Computed values

- GaAlO3 (space group Cm), +1.5% biaxial strain in the (001) plane: DFT-PBEsol energy relative to the unstrained cell 4.608 meV/atom, mean in-plane stress, positive in tension 5.253 GPa
- GeSi2N4 (space group Pm), +2% uniaxial strain along [010], other dimensions held: PET-OMAD-S (machine-learned potential) energy relative to the unstrained cell 6.066 meV/atom, uniaxial stress, positive in tension 8.658 GPa
- ordered Sn₀.₅Ge₀.₅O₂ (space group #65), under +0.75% shear between [100] and [001]: rigid-ion Morse (force field) energy relative to the unstrained cell 0.396 meV/atom, shear stress 1.591 GPa
- In2AlSbAs2 (space group P3m1), +0.8% biaxial strain in the (0001) plane: PET-OMat-S+D3(BJ) (machine-learned potential) energy relative to the unstrained cell 1.121 meV/atom, mean in-plane stress, positive in tension 0.766 GPa
- Cd₃TeS₂ (space group #36), +3.6% [100] uniaxial strain: DFT (LDA) energy relative to the unstrained cell 5.025 meV/atom, uniaxial stress, positive in tension 1.644 GPa
- GaAlP2 (space group Cm), -0.8% biaxial strain in the (001) plane: DFT-PBEsol energy relative to the unstrained cell 1.356 meV/atom, mean in-plane stress, positive in tension -1.267 GPa
- RbBr (space group #221), under biaxial strain of +2% in the (001) plane, other dimensions fixed: DFT (LDA) energy relative to the unstrained cell 4.154 meV/atom, mean in-plane stress, positive in tension 1.020 GPa
- h-BN (space group #194), -0.8% [11̄00] uniaxial strain: DFT (LDA) energy relative to the unstrained cell 1.517 meV/atom, uniaxial stress, positive in tension -6.941 GPa
- ordered Sc₀.₈In₀.₂N (space group #71), -0.8% equibiaxial strain in (010): PET-OMat-S (machine-learned potential) energy relative to the unstrained cell 1.848 meV/atom, mean in-plane stress, positive in tension -3.181 GPa
- AlH3 (space group R-3c), -2.4% biaxial strain in the (0001) plane: DFT-PBE energy relative to the unstrained cell 1.608 meV/atom, mean in-plane stress, positive in tension -1.353 GPa
- wurtzite MgTe (space group #186), under biaxial strain of +1.5% in the (0001) plane, other dimensions fixed: MACE-MPA-0+D3(BJ) (machine-learned potential) energy relative to the unstrained cell 4.132 meV/atom, mean in-plane stress, positive in tension 1.271 GPa
- LiBO₂ (space group #122), -0.5% [001] uniaxial strain: DFT-PBEsol energy relative to the unstrained cell 0.100 meV/atom, uniaxial stress, positive in tension -0.670 GPa